Calculated properties

AgCdGaSe3 [I-42d], (0 0 1)-oriented surface by DFT-r2SCAN => surface energy 0.43 J m⁻²
PbMgO3 [R-3], (01-12)-oriented surface by DFT-r2SCAN => surface energy 1.19 J m⁻²
VMnGa5 [Cmmm], (1 3 0)-oriented surface by DFT-r2SCAN => surface energy 1.29 J m⁻²
Ti4SiN2 [P6_3/mmc], (10-10)-oriented surface by DFT-r2SCAN => surface energy 1.86 J m⁻²
Sc3S2 [P6_3mc], (10-11)-oriented surface by r2SCAN+rVV10 => surface energy 1.15 J m⁻²
ThWGe2 [Pnma], (010) surface by r2SCAN+rVV10 => surface energy 1.46 J m⁻²
Sc3InO2 [Pmmn], (1 0 1)-oriented surface by DFT-r2SCAN => surface energy 0.98 J m⁻²
LuRh3C [Pm-3m], (2 1 1)-oriented surface by DFT-r2SCAN => surface energy 2.14 J m⁻²
fcc Zr, (3 3 1)-oriented surface by DFT-r2SCAN => surface energy 1.73 J m⁻² [measured: Zr (α (hcp), P63/mmc): mean surface energy = 1.9 J/m²]
Hf4ON [P2/m], (1 0 0)-oriented surface by r2SCAN+rVV10 => surface energy 2.19 J m⁻²
MgRh3 [Imm2], (0 0 1)-oriented surface by DFT-r2SCAN => surface energy 2.13 J m⁻²
PdAsS [P2_13], (1 0 0)-oriented surface by RPBE => surface energy 0.26 J m⁻²
HgBeS2 [I-42d], (1 1 0)-oriented surface by DFT-r2SCAN => surface energy 0.41 J m⁻²
laurionite-type Sr(OH)I, (1 0 1)-oriented surface by DFT-r2SCAN => surface energy 0.21 J m⁻²
TmMnGe [Pnma], (1 1 2)-oriented surface by DFT-r2SCAN => surface energy 1.35 J m⁻²
MgSb2(PO4)2(OH)2 [P1], (0 1 0)-oriented surface by DFT-r2SCAN => surface energy 0.43 J m⁻²
CoPdGe2 [Pmc21], (111) surface by DFT-r2SCAN => surface energy 1.48 J m⁻²
Zr4Ti3 [P6_3/m], (20-21)-oriented surface by DFT-r2SCAN => surface energy 1.98 J m⁻²
Ce2NiRh3 [R-3m], (10-11)-oriented surface by DFT-r2SCAN => surface energy 1.47 J m⁻²
ZrZn2Sn [P4/mmm], (1 1 1)-oriented surface by DFT-r2SCAN => surface energy 1.08 J m⁻²
BaSr2V2O8 [R-3m], (0001)-oriented surface by r2SCAN+U => surface energy 0.76 J m⁻²
Cu16Mg8PtGe7Te32 [I-42m], (0 0 1)-oriented surface by r2SCAN+rVV10 => surface energy 0.58 J m⁻²
Na2Cr2O7 [P-1], (0 0 1)-oriented surface, no spin by DFT-r2SCAN => surface energy 0.17 J m⁻²
Hf2ZnAl5 [Pbam], (0 3 1)-oriented surface by DFT-r2SCAN => surface energy 1.50 J m⁻²